First-principles data

With r2SCAN meta-GGA, we obtain for a (010) slab of Ca₂SiO₄ (No. 15) (11.0 Å thick layer) an electron affinity of 2.43 eV.

Calculations on a (010) slab of ScIn₄N₅ (scandium indium nitride) (No. 8) (7.0 Å thick layer) with HISS yield an electron affinity of 3.54 eV.

Calculations on a sheet of MgMn2O8 (P-3m1) (1 layer) with HSEsol yield an electron affinity of 6.35 eV.

With DFT (PBEsol), we obtain for a (112̄0) slab of In₅NAs₃Sb (No. 160) (6.3 Å thick layer) an electron affinity of 4.40 eV.